We ran r2SCAN+rVV10 on the reaction N (adatom) + Si (top layer) → N (top layer) + Si (adatom) (incorporation of an adatom) on clean Si(001)-(2×1) surface, εxx = εyy = −1.5% (surface cell area 2.29 nm²) (remark: not checked against measurements) and found that its ΔE_inc (negative if favourable) is -0.66 eV. We ran hybrid DFT (HSE06) on S_C in 3C-carborundum (chemical potentials referenced to the elemental phases) (remark: not checked against measurements) and found that its formation energy ΔEf with the Fermi level at the center of the bandgap is 0.89 eV, its lowest-formation-energy charge state at midgap is 2 e, its charge-state +2 formation energy (EF at the VB maximum) is -1.34 eV, its charge-state +1 formation energy (EF at the VB maximum) is 0.57 eV and its charge-state 0 formation energy (EF at the VB maximum) is 2.78 eV. We ran rev-vdW-DF2 on an α-In₂Se₃ homobilayer in the AcBbA BcCaB configuration with both tetrahedrally coordinated sides at the interface (biaxial strain of +2%, stacking sequence read from the bottom up, capital letters denote anions) (remark: not checked against measurements; a layer's own planes slip at some shifts, so it may keep its form only by symmetry; sensitive to the choice of valence shells) and found that its interlayer distance between facing atomic planes is 3.001 angstrom. When layered hexagonal phase of Al₀.₆₇Sc₀.₃₃N with a lanthanum cation fraction of 16.7%, constrained to stay flat (epitaxially strained to the (0001) plane of the wurtzite phase at 0% biaxial strain, single Al₂₄Sc₁₆La₈N₄₈ SQS) is calculated with r2SCAN+rVV10 (remark: not checked against measurements), the energy relative to the wz film is 253.2 meV per formula unit. We ran DFT (r2SCAN) on a Ga atom (neighbours O at 1.79, 1.81, 1.85 and 1.86 Å; nearest metal In at 2.88 Å) in amorphous InGaZnO₄ with a low mass density of 5.24 g cm⁻³ (defect-free, melt-quenched sample 6) (remark: not checked against measurements; a learned potential made the glass) and found that its Ga 1s binding energy shift in the initial-state approximation, relative to the Ga mean in the pristine film is -0.36 eV. We ran hybrid DFT (HSE06) on Li on Al's site in wurtzite AlN in P63mc (with the pure elements as reservoirs) (remark: not checked against measurements) and found that its formation energy ΔEf with the Fermi level at the center of the bandgap is 3.85 eV, its lowest-formation-energy charge state at midgap is -2 e, its charge-state +4 formation energy (EF at the VB maximum) is 5.61 eV, its charge-state 0 formation energy (EF at the VB maximum) is 6.56 eV, its charge-state -1 formation energy (EF at the VB maximum) is 7.63 eV and its charge-state -2 formation energy (EF at the VB maximum) is 9.45 eV. When an asymmetric Σ3 (331)/(5 5 11) [11̄0] tilt boundary in diamond-cubic silicon is calculated with DFT (r2SCAN) (remark: not checked against measurements), the grain-boundary energy, γGB is 0.416 J/m2 and the excess volume per unit area is 0.04 angstrom. When an O atom (bonded to 1 In, 1 Ga and 2 Zn; to 1 In, 1 Ga and 1 Zn without the defect; 3.69 Å from the defect) at interstitial H (charge -1; as a hydroxyl; nearest metals Ga at 2.3 Å, In at 2.4 Å, In at 2.6 Å, Zn at 2.7 Å and In at 2.9 Å) in amorphous indium gallium zinc oxide with an atomic ratio of In:Ga:Zn = 2:1:2 is calculated with LAK on r2SCAN geometries (remark: such values missed their lab check; a learned potential made the glass; metals trap two of the electrons, and in HSE06 such forms are almost never as stable as charge +1), the C_Q (e²qQ/h) of ¹⁷O is 2.28 MHz. We ran DFT (PBEsol) on P42/nmc tetragonal Hf₀.₅Zr₀.₅O₂, La on 18.8% of cation sites, compensating O vacancies on 4.69% of O sites (unstressed, disorder represented by a single Hf₁₃Zr₁₃La₆O₆₁ quasirandom cell) (remark: the same calculation in r2SCAN+rVV10 missed its lab check; the tetragonal cell is distorted, and is tetragonal only on average; nearer to cubic than to tetragonal) and found that its mean static dielectric constant at fixed strain is 30.7, its lowest principal static κ at fixed strain is 25.7, its intermediate principal clamped static permittivity ε^S is 31.8 and its largest principal static εr at constant strain is 34.7. We ran optB88-vdW//r2SCAN+rVV10 on a full inhibitor layer of CF3C2H4SH (bound by CF3C2H4SH → C3H4SF3* + ½ H2) on bare Mo(110) slab (1.54 nm² periodic slab, molecular surface concentration 5.9 nm⁻²) (remark: r2SCAN+rVV10 missed its lab check on layers' densities and losses; its electronic state is in doubt) and found that its layer-averaged reaction energy per molecule is -2.43 eV and its reaction energy for returning the most weakly bound molecule to the layer is -2.09 eV. We ran optB88-vdW//r2SCAN+rVV10 on the reaction O-H* + PH2(tBu) → O-PH2* + isobutane (PH2(tBu) = (tert-butyl)phosphine) on methylated amorphous SiO₂ with 2.8 Si-CH₃/nm² and 1.4 OH/nm² (model of SiOCH) (1.45 nm² surface unit cell) (remark: not checked against measurements; one patch of a glass that a learned potential made; the slab may have a lower form) and found that its reaction energy from the separated reactants to the separated products is -0.41 eV. We ran rev-vdW-DF2 on a single gold atom on the ruthenium (0001) surface covered by a full monolayer of hydrogen at fcc hollow sites (remark: the same calculation in r2SCAN+rVV10 missed its lab check on barriers) and found that its lowest-barrier direction's hop activation energy is 0.255 eV. When ZnMe2 adsorbed on bare cubic TaN(100), distorted (undissociated, 0.65 molecules/nm²) is calculated with vdW-DF2 (remark: the same calculation in r2SCAN+rVV10 missed its lab check; the thin slab distorts; the surface is metastable, as it has a lower form), the adsorption energy, negative when adsorption is favourable is -0.37 eV. We ran PBEsol ΔSCF on r2SCAN+rVV10 geometries on an O atom (in HO2; bonded to H and O, and to Ti of the surface) of reacted O2 (turned into HO2 (with H from the slab, on Ti)) on TiN(111), with a full layer of O in the places of the next N, and H on one O in three (coverage 1.08 per nm²) (remark: not checked against measurements; an idealized termination; other products may be lower) and found that its ΔBE(O 1s) vs. O bonded to 2 H in gas-phase H₂O, after adding the work function Φ of the adsorbate-free surface is -3.08 eV. We ran ωB97X-D3(BJ) on gaseous CaH2 (name: calcium dihydride) and found that its ω_harm (mode 1 of 4, numbered by increasing wavenumber) is 76 cm^-1, its ω_harm (mode 2 of 4, numbered by increasing wavenumber) is 77 cm^-1, its ω_harm (mode 3 of 4, numbered by increasing wavenumber) is 1244 cm^-1 and its ω_harm (mode 4 of 4, numbered by increasing wavenumber) is 1335 cm^-1. When a full inhibitor layer of hexanethiol (bound by HexSH → C6H13S* + H*, opening a bond of the surface) on amorphous Si₃N₄, surface groups: 4.3 NH₂/nm² + 4.3 NH/nm² (1.16 nm² periodic slab, molecular surface concentration 2.6 nm⁻²) is calculated with r2SCAN+rVV10 (remark: one patch of a glass that a learned potential made; sensitive to the site; the slab has a lower form; this layer may not form), the widest pinhole diameter upon removal of the most weakly adsorbed molecule is 3.1 angstrom, the fraction of the surface shadowed by the molecules' van der Waals spheres is 0.83, the largest gap diameter is 3.3 angstrom and the mean thickness of the molecular layer, from the surface to each molecule's top atom is 6.6 angstrom. We ran RPBE//rev-vdW-DF2 on the reaction SiHOC(CH3)(CHC(CH3)(O))* → acac* + SiH* on Ir(111) (acac: acetylacetonate) (remark: not checked against measurements) and found that its reaction energy for separately adsorbed reactants and products is 0.17 eV. When 2H-stacked MoSe₂ (P63/mmc) in which vanadium substitutes for 2% of the molybdenum atoms (impurity density 3.2×10²⁰ cm⁻³) (non-SOC calculation, bulk layered phase, ordered array of charge-neutral dopants, undoped lattice constants from r2SCAN+rVV10) is calculated with LAK on r2SCAN+rVV10 geometries (remark: the same calculation in HSE06 missed its lab check), the rigid-band optical mass of the undoped host at the same hole density is 0.944 m_0 and the bare plasma frequency ωp of the pristine host under rigid-band p-type doping to the same carrier density is 0.687 eV. We ran transition-state theory on HSE06-D3(BJ)//r2SCAN+rVV10 on the reaction O-H* + HfCp2Cl2 → O-Hf(C5H5)Cl2* + CpH (HfCp2Cl2 = dichlorobis(cyclopentadienyl)hafnium) at a full inhibitor layer of acetylacetone (enol) (bound by Hacac + OH* → C5H7O2* + H2O; 3.3 per nm²) on amorphous HfO₂ surface with an OH density of 6.7 nm⁻² (cell footprint 1.19 nm², gas pressure set to 10 Pa) (remark: not checked against measurements; from a constrained structure, not a true saddle; one patch of a glass that a learned potential made; with estimated vibrations) and found that its log10 of the first-order rate constant for reaction of the adsorbed species, in s⁻¹, at 250 °C is -27.2. When CrO₂F₂⁺ → CrO₂F⁺ + F (gas phase) is calculated with ωB97M-V//ωB97X-D3(BJ) (remark: not checked against measurements; unsure, as CCSD(T) disagrees; the double hybrid and the other functionals disagree; spin-contaminated), the dissociation energy at 0 K is 2.82 eV. When one H2O molecule in a-ZrO₂ (site of lowest insertion energy in one supercell, nearest atom of the unperturbed glass 2.34 Å from its center, tightest contact H–O 1.57 Å, thermal motion neglected) is calculated with r2SCAN+rVV10 (remark: a learned potential made the glass; for the intact gas, which may also react with the glass), the harmonic wavenumber ν̃ of the 7th highest guest mode in a rigid glass matrix is 430 cm^-1, the harmonic wavenumber ν̃ of the 8th highest guest mode in a rigid glass matrix is 290 cm^-1 and the harmonic wavenumber ν̃ of the 9th highest guest mode in a rigid glass matrix is 220 cm^-1. When an isolated neutral Cd–Hf atom pair (lowest state found, V(r)/(Z_1Z_2e²/4πε_0r)) is calculated with scalar-relativistic r2SCAN (remark: not checked against measurements), the interatomic screening function at 0.4 Å separation is 0.0623, the interatomic screening function at 0.45 Å separation is 0.0484, the interatomic screening function at 0.5 Å separation is 0.0379, the interatomic screening function at 0.6 Å separation is 0.0244, the interatomic screening function at 0.7 Å separation is 0.0163 and the interatomic screening function at 0.8 Å separation is 0.0109. When Rh(cyclo[CH2CH2CHCHCH2CHCHCH])Cp adsorbed on Rh(211) is calculated with rev-vdW-DF2 (remark: some starts fell apart, so it may be short-lived), the net charge of the adsorbed species by Bader analysis is -0.27 e, the change in work function due to adsorption of one adsorbate per 1.78 nm² is -0.84 eV and the highest unscaled harmonic adsorbate frequency ω_max is 3106 cm^-1. When polar orthorhombic Hf₀.₇₅Zr₀.₂₅O₂ (S.G. 29, Pca21), 1.56% O site vacancies, uncompensated (at zero stress, single quasirandom Hf₂₄Zr₈O₆₃ supercell without domain walls, tensor axes: 1 long axis, 3 along P (P = 0 in fluorite)) is calculated with hybrid DFT (HSE06) (remark: not checked against measurements), the C44 is 97 GPa, the C55 is 89 GPa and the C66 is 132 GPa. When an O vacancy holding two H in amorphous In-Ga oxide (In:Ga = 1:1) (mean over sites, Fermi level at the conduction band minimum, against ½O2 and ½H2) is calculated with DD-PBE0 (remark: a learned potential made the glass; not checked against measurements), the ΔEf (charge +2) is 3.87 eV and the ΔEf (charge 0) is 4.00 eV. We ran rev-vdW-DF2//r2SCAN+rVV10 on the reaction O-[C3H9Si]* + HfCl4 → O-HfCl3* + [C3H9Si]Cl at a full inhibitor layer of (dimethylamino)trimethylsilane (bound by SiMe3(NMe2) + H* → SiC3H9* + C2H7N; 3.4 per nm²), less one molecule per cell, on amorphous TiO2 with 4.1 OH per nm² (1.46 nm² cell) (remark: not checked against measurements; one patch of a glass that a learned potential made) and found that its transition-state energy relative to the separated reactants is 0.20 eV, its transition-state energy relative to the adsorbed state is 1.54 eV, its E(adsorbed products) − E(separated reactants) is -0.66 eV and its reaction energy from the separated reactants to the separated products is 0.26 eV. We ran LC-ωPBE-D3(BJ)/SMD//B3LYP-D4 on the reaction of aqueous HF with Si(GeH₃)₂(SiH₃)-H (a cluster model of SiGe) that breaks the Si-H bond (microsolvated by 3 extra waters, 1 mol/L etchant, associative route) (remark: this method missed its lab check; the change with temperature is unreliable) and found that its log10 of the per-bond transition state theory rate in s⁻¹ at 80 °C in 1 M etchant is -2.1. When a Ga atom (neighbours O at 1.83, 1.85 and 1.88 Å; nearest metal Zn at 2.68 Å; 3.48 Å from the defect) with the most spin in its sphere at an O vacancy holding one H (charge 0; as H on metal; the missing O was bonded to 2 Ga and 2 Zn; nearest metals Ga at 1.8 Å, Zn at 2.6 Å, Zn at 2.8 Å, Zn at 3.3 Å and Ga at 3.4 Å) in amorphous Ga-Zn-O with Ga:Zn = 1:2 is calculated with DFT (r2SCAN) (remark: not checked against measurements; a learned potential made the glass; this method's Ga and In couplings were 30 to 70% too small in two measured radicals; the isotropic part lacks core polarization; this form is never the stable one in HSE06), the isotropic hyperfine coupling a_iso of gallium-69 is 1427 MHz, the gallium-69 principal hyperfine value of least magnitude is 1357 MHz, the intermediate-magnitude principal component of the gallium-69 hyperfine interaction is 1358 MHz and the ⁶⁹Ga HFC tensor principal value of greatest magnitude is 1565 MHz. When N_O in Dy₂O₃ (dysprosium(III) oxide) in No. 206 is calculated with hybrid DFT (HSE06) (remark: not checked against measurements), the no-phonon line energy for electron trapping by the defect in charge state 0 is 3.10 eV, the relaxation energy E_rel (electron capture, initial charge 0) is 1.10 eV, the average phonon energy for electron capture in charge state 0 is 48 meV, the lower-bound estimate of the Huang–Rhys parameter S for electron trapping in charge state 0 is 22.9, the classical ΔEb for nonradiative electron capture at charge 0 is 0.91 eV and the free-to-bound emission peak (radiative electron capture, initial q = 0) is 2.00 eV. When the gas-phase reaction PbI2 → PbI + I is calculated with a collision-limit estimate on CCSD(T)//PBE0-D3(BJ) (remark: not checked against measurements; spin-orbit coupling is treated only roughly), the maximum possible log10 k∞ at 200 °C, k∞ in s⁻¹ is -8.1, the maximum possible log10 k∞ at 300 °C, k∞ in s⁻¹ is -4.0 and the maximum possible log10 k∞ at 400 °C, k∞ in s⁻¹ is -1.1. When an isolated neutral Re–Bi atom pair (lowest state found, E(AB) − E(A) − E(B)) is calculated with scalar-relativistic ωB97M-V (remark: not checked against measurements), the interaction potential at an internuclear distance of 1 Å is 368.0 eV and the interaction potential at an internuclear distance of 1.1 Å is 237.3 eV. When the transition state of the gas-phase ligand exchange Pt(CH3)3Cp + SiH2Cl2 → Pt(CH3)2CpCl + SiH2ClCH3 (reaction path with 2S+1 = 1) is calculated with ωB97X-D3(BJ), the breaking Pt–C bond length is 2.60 angstrom, the bond order (Mayer) of the Pt–C bond undergoing cleavage is 0.22, the breaking Si–Cl bond length is 2.46 angstrom, the bond order (Mayer) of the Si–Cl bond undergoing cleavage is 0.55, the interatomic distance R(Pt-Cl) of the incipient bond is 3.07 angstrom and the Mayer bond order (MBO) of the Pt–Cl bond being formed is 0.30.